* Cs2NbBr2I4 (I4/mmm): HSE06 density of states within about 0.4 eV of the Fermi energy 0.330 states/eV per atom